formula & space group & system & method & strain energy [meV atom⁻¹] & avg. in-plane stress (+ = tension) [GPa] \\
\hline
Ga6AsN5 & P31m & +1.6% biaxial strain in the (0001) plane, other dimensions held & SevenNet-0 (machine-learned potential) & 4.754 & 3.384 \\